Computed values

Task: estimate the DD-PBE0 on r²SCAN geometries result for an excess Ni atom in non-crystalline HfSiO4 (charge state -1, EF at midgap, averaged over the lowest-energy site of each cell) (remark: not checked against measurements; a learned potential made the glass; this method may prefer other sites).
Answer: E_sol vs. isolated Ni atom 0.43 eV

Q: What does r²SCAN give for an extra Fe atom in hydrogenated amorphous silicon carbonitride (SiCN:H) with 39% H (charge +3, Fermi level at mid-gap, mean over cells' lowest sites) (remark: not checked against measurements; the glass is a bond-switching model; charge or spin leaves the guest in some cells; an electronic state is unsure; the glass settled further in some cells)?
A: The formation energy in the Fe-rich limit (bulk Fe reference) is 7.31 eV and the E_sol vs. isolated Fe atom is 2.68 eV.

Q: What does PBEsol on rescaled r²SCAN geometries give for the N–vacancy complex in Au (No. 225) (vacancy creation plus N insertion from a N2 gas reservoir, N–Au coordination number 3) (remark: not checked against measurements)?
A: The dissolution energy neglecting zero-point vibrations is 4.01 eV and the ZPE-corrected solution energy (ZPE from r2SCAN) is 4.01 eV.

Q: What does HSE06 on r²SCAN geometries give for an excess Sb atom in non-crystalline Si3N4 (total cell charge 0, mean over cells of the lowest-energy site) (remark: not checked against measurements; a learned potential made the glass; charge or spin leaves the guest in some cells; the guest binds to a flaw of the glass in some cells)?
A: The E_sol vs. isolated Sb atom is 0.67 eV.

Task: estimate the optB86b-vdW on r²SCAN geometries result for Zn on N's site in MoN (Pnma) (rich limits set by the pure elements or spontaneous vacancies, ignoring other compounds) (remark: not checked against measurements; the perfect host can distort, which makes this less sure).
Answer: Zn impurity formation energy in the Mo-rich limit, referenced to bulk Zn 4.08 eV and Zn impurity formation energy in the N-rich limit, referenced to bulk Zn 5.15 eV

Task: estimate the r²SCAN result for Sc_Al in intermetallic PtAl2 (No. 225) (chemical-potential range limited by precipitation of the pure elements or by vacancies forming spontaneously, without other compounds as competing phases) (remark: not checked against measurements).
Answer: Sc impurity formation energy in the Pt-rich limit, referenced to bulk Sc -1.53 eV and Sc impurity formation energy in the Al-rich limit, referenced to bulk Sc -0.08 eV

Task: estimate the r²SCAN result for Cr_Mo in molybdenum carbide (Mo2C) (No. 60) (remark: not checked against measurements).
Answer: Cr impurity formation energy, referenced to bulk Cr and bulk Mo 0.41 eV

Task: estimate the RPBE on r²SCAN geometries result for Be_i in iridium oxide (IrO2) (No. 136) (remark: not checked against measurements).
Answer: Be defect formation energy (reference: elemental bulk Be) -1.65 eV

Q: What does RPBE on r²SCAN geometries give for Hf_Zr in zirconium nitride (ZrN) (No. 225) (remark: not checked against measurements)?
A: The Hf impurity formation energy, referenced to bulk Hf and bulk Zr is 0.12 eV.

Task: estimate the PBEsol on rescaled r²SCAN geometries result for F trapped at a vacancy of Ta in Ta2AlC (P63/mmc) (F next to 3 Al and 1 Ta, including the vacancy's formation, F taken from F2 gas, removed Ta referred to the pure element) (remark: not checked against measurements).
Answer: dissolution energy neglecting zero-point vibrations 0.59 eV and ZPE-corrected solution energy (ZPE from r2SCAN) 0.60 eV

Task: estimate the HSE06 on r²SCAN geometries result for an added tungsten atom in amorphous SiOₓ at x = 1.5 (total cell charge 0, mean over cells of the lowest-energy site) (remark: not checked against measurements; the glass is a bond-switching model).
Answer: E_sol vs. isolated W atom -3.25 eV

Task: estimate the r²SCAN result for an excess Hf atom in non-crystalline Ti37Al27C36 (starting positions at the largest voids, after relaxation, mean over sites) (remark: not checked against measurements; a learned potential made the glass).
Answer: formation energy in the Hf-rich limit (bulk Hf reference) -0.32 eV

Task: estimate the DD-PBE0 on r²SCAN geometries result for an excess Ti atom in non-crystalline Al3O3N (charge state +4, EF at midgap, averaged over the lowest-energy site of each cell) (remark: not checked against measurements; a learned potential made the glass).
Answer: E_sol vs. isolated Ti atom -5.11 eV

Task: estimate the r²SCAN+rVV10 on r²SCAN geometries result for an extra Sr atom in amorphous Ta2O5 (charge +2, Fermi level at mid-gap, mean over cells' lowest sites) (remark: not checked against measurements; a learned potential made the glass).
Answer: formation energy in the Sr-rich limit (bulk Sr reference) -6.37 eV and E_sol vs. isolated Sr atom -8.35 eV

Task: estimate the optB86b-vdW on r²SCAN geometries result for Hf_Au in intermetallic AuAl2 (No. 225) (chemical-potential range limited by precipitation of the pure elements or by vacancies forming spontaneously, without other compounds as competing phases) (remark: not checked against measurements).
Answer: Hf impurity formation energy in the Au-rich limit, referenced to bulk Hf 3.62 eV and Hf impurity formation energy in the Al-rich limit, referenced to bulk Hf 2.30 eV

Q: What does r²SCAN give for C_i in tungsten nitride (WN) (No. 221) (C in its ground-state site, adjacent to 6 W, carbon reference state: diamond) (remark: not checked against measurements)?
A: The dissolution energy neglecting zero-point vibrations is 0.17 eV.

Task: estimate the RPBE on r²SCAN geometries result for Zn_Ta in Ta (No. 136) (lowest-energy inequivalent site) (remark: not checked against measurements).
Answer: Zn defect formation energy (reference: elemental bulk Zn) 0.11 eV

Q: What does PBEsol on r²SCAN geometries give for interstitial Nb in TaSi2 (P6222) (remark: not checked against measurements)?
A: The Nb defect formation energy (reference: elemental bulk Nb) is 5.39 eV.

Task: estimate the r²SCAN result for O trapped at a vacancy of C in Ti3SiC2 (P63/mmc) (O next to 6 Ti, including the vacancy's formation, O taken from O2 gas, removed C referred to the pure element) (remark: not checked against measurements).
Answer: dissolution energy neglecting zero-point vibrations -3.48 eV and ZPE-corrected solution energy -3.45 eV

Task: estimate the PBEsol on r²SCAN geometries result for an excess Ag atom in non-crystalline Al3O3N (total cell charge 0, mean over cells of the lowest-energy site) (remark: not checked against measurements; a learned potential made the glass).
Answer: formation energy in the Ag-rich limit (bulk Ag reference) 2.78 eV and E_sol vs. isolated Ag atom -0.31 eV

Task: estimate the r²SCAN result for Os_Zr in zirconium boride (ZrB2) (No. 191) (remark: not checked against measurements; may not be converged with the cell's size).
Answer: Os impurity formation energy, referenced to bulk Os and bulk Zr 5.34 eV

Task: estimate the optB86b-vdW on r²SCAN geometries result for Y_Ta in tantalum nitride (TaN) (No. 189) (lowest-energy inequivalent site) (remark: not checked against measurements; may not be converged with the cell's size).
Answer: Y impurity formation energy, referenced to bulk Y and bulk Ta -0.63 eV

Task: estimate the r²SCAN result for the V_N–C complex in titanium nitride (TiN) (No. 225) (C–Ti coordination number 6, E_f(V_N) included, reference states: diamond and elemental N) (remark: not checked against measurements).
Answer: dissolution energy neglecting zero-point vibrations 1.55 eV

Q: What does r²SCAN give for an excess Ga atom in non-crystalline ZrO2 (charge state +3, EF at midgap, averaged over the lowest-energy site of each cell) (remark: not checked against measurements; a learned potential made the glass)?
A: The formation energy in the Ga-rich limit (bulk Ga reference) is -1.73 eV and the E_sol vs. isolated Ga atom is -4.56 eV.